monoclinic ZnMgO₂ (space group No. 12), -3.6% [100] uniaxial strain, lateral dimensions fixed by PBE+D3 => CBM effective mass 0.29 mₑ
monoclinic ZnCd₃Se₄ (space group No. 4), under uniaxial strain of +0.5% in the [001] direction by GGA-PBEsol => CBM effective mass 0.06 mₑ
orthorhombic TaLuO₄ (space group No. 65) by r²SCAN (remark: doubtful) => CBM effective mass 0.96 mₑ
CuZn2GaS4 (space group I-42m) by r²SCAN => CBM effective mass 0.19 mₑ
monoclinic Ge₂STe (space group No. 8) by GGA-PBEsol => CBM effective mass 0.11 mₑ
Ba3SrZr2Pb2O12 (space group I4mm) by GGA-PBEsol => CBM effective mass 0.22 mₑ
YLuAl2O6 (space group I-42m), on the lattice of LaLuAl2O6 by GGA-PBEsol => CBM effective mass 0.71 mₑ
rhombohedral Sn₂CdMgO₆ (space group No. 146), external pressure of 4 GPa by GGA-PBE => CBM effective mass 0.23 mₑ
trigonal PtRb₂C₂ (space group No. 164) by r²SCAN => CBM effective mass 0.30 mₑ
cubic perovskite KPbBr3 (space group Pm-3m) by SCAN => CBM effective mass 0.21 mₑ
hexagonal Ba₂H₃NO₆ (space group No. 189) by r²SCAN => CBM effective mass 3.39 mₑ
orthorhombic Li₃AsO₄ (space group No. 62), constrained to the Li₃PO₄ lattice by mBJ => CBM effective mass 0.83 mₑ
monoclinic VTa₃O₁₀ (space group No. 6), (001) in-plane biaxial strain of +3% by r²SCAN (remark: doubtful) => CBM effective mass 4.04 mₑ
trigonal InScN₂ (space group No. 164) by GGA-PBE => CBM effective mass 0.40 mₑ
CaTi2GeO6 (space group Fm-3m), on the lattice of CaTi2SnO6 by LDA => CBM effective mass 0.54 mₑ
cubic Sc₃BePS₄ (space group No. 215) by revTPSS => CBM effective mass 1.23 mₑ
trigonal MoWSe₂Te₂ (space group No. 156), external pressure of 1.5 GPa by LDA => CBM effective mass 0.43 mₑ
orthorhombic InLiSeTe (space group No. 24) by LDA => CBM effective mass 0.18 mₑ
tetragonal Sn₂ZrBa₃O₉ (space group No. 123) by r2SCAN+rVV10 => CBM effective mass 0.26 mₑ
monoclinic Al₄InBN₆ (space group No. 8), external pressure of 3 GPa by GGA-PBE => CBM effective mass 0.33 mₑ
trigonal GeSi₃O₈ (space group No. 143), external pressure of 1.5 GPa by GGA-PBE => CBM effective mass 0.71 mₑ
C40 CrSi₂, under uniaxial strain of -1.2% in the [0001] direction by GGA-PBEsol => CBM effective mass 0.81 mₑ; vs experiment: unstrained CrSi2 (C40, P6222): electron mass = 20.2 m_e (density-of-states)
2H-Si, (0001) in-plane biaxial strain of +3% by SCC-DFTB (tight binding) => CBM effective mass 0.07 mₑ; vs experiment: unstrained Si (phase not stated): electron mass = 0.19 m_e (smallest effective mass)
tetragonal Al₂GaSbAs₂ (space group No. 119), external pressure of 4 GPa by GGA-PBE (remark: doubtful) => CBM effective mass 0.18 mₑ